NiSi(010) (clean surface, Pnma indexing, b = shortest axis), surface Ni atom (bonded to H and 5 Si, and to Si of the adsorbate; 0.2 Å above the adsorbate-free surface's top heavy atom) beside reacted SiH4 (split into SiH3 (on Ni and Si) and H (on Si)), surface coverage 0.89 nm⁻²
functional: PBEsol ΔSCF on r²SCAN+rVV10 geometries
remark: its lab check passed, but had no case like this; the thin slab distorts; the surface is metastable, as it has a lower form; other products may be lower
ΔEB(Ni 2p3/2) relative to the substrate line: -0.50 eV